{"compound": "α-cristobalite SiO2(101) with 4.9 single silanols per nm²", "system": "band of the bend of OH bonded to Si and Zr (one mode per cell) at the reacting site after the step O-SiMe3* + ZrCl4 → O-ZrCl3* + SiMe3Cl (earlier: SiMe3(NMe2) binds at O-H and loses NMe2 as HNMe2), 1.6 nm² cell", "method": "rev-vdW-DF2", "remark": "not checked against measurements; the product may have lower forms", "surface-normal component of the infrared intensity per cell [km/mol]": 110}